Simulation summary

| Formula | Space group | System | Method | Remark | Result | observed |
|---|---|---|---|---|---|---|
| rhombohedral ordered Cd0.5Hg0.5S | R3m | Se_S (next to 3 Cd and 1 Hg), on 1 of 14 sublattice sites | HSE06 | - | theoretical largest eigenvalue gap in the neighborhood of the Fermi level 1.177 eV; theoretical gap between the highest occupied and lowest unoccupied levels 1.177 eV | - |
| tetragonal LiOH | P4/nmm | Pd_Li, -1% (001) epitaxial strain, dopant fraction 1/8 | HSE06 | doubtful | theoretical largest eigenvalue gap in the neighborhood of the Fermi level 2.575 eV | - |
| rhombohedral Al2O3 | R3m | V_O^0 (site 1 of 3), calculated in a cell of 35 atoms | HSE06@PBE | - | theoretical largest eigenvalue gap in the neighborhood of the Fermi level 4.609 eV; theoretical gap between the highest occupied and lowest unoccupied levels 4.609 eV | undoped Al2O3 (hR10, R-3c): band gap 8.7 eV (ceramic, >99% purity) |
| RbLuSe2 | R-3m | - | HSE06@PBE | - | theoretical largest eigenvalue gap in the neighborhood of the Fermi level 2.907 eV; theoretical gap between the highest occupied and lowest unoccupied levels 2.907 eV | - |
| Na2Be3S4 | P-6m2 | neutral S vacancy (3-fold site), 27-atom cell | PBEsol | - | theoretical largest eigenvalue gap in the neighborhood of the Fermi level 1.811 eV; theoretical gap between the highest occupied and lowest unoccupied levels 1.811 eV | - |
| alpha-quartz SiO2 | P3_121 | H_O, on 1 of 18 sublattice sites | PBE+D3(BJ) | - | theoretical largest eigenvalue gap in the neighborhood of the Fermi level 2.804 eV; theoretical gap between the highest occupied and lowest unoccupied levels 1.666 eV | undoped SiO2 (quartz, P3121): band gap 9.0 eV (approximate) |
| monoclinic ordered In0.5Ga1.5O3 | Cm | V_O^0 (site 3 of 6), calculated in a cell of 30 atoms | PBE0@PBE | - | theoretical largest eigenvalue gap in the neighborhood of the Fermi level 3.091 eV; theoretical gap between the highest occupied and lowest unoccupied levels 3.091 eV | In0.5Ga1.5O3 (alloy): band gap 4.55 eV (film) |
| monoclinic ordered Sn0.5Ge0.5O2 | P2/c | - | SCAN | - | theoretical largest eigenvalue gap in the neighborhood of the Fermi level 2.279 eV; theoretical gap between the highest occupied and lowest unoccupied levels 2.279 eV | - |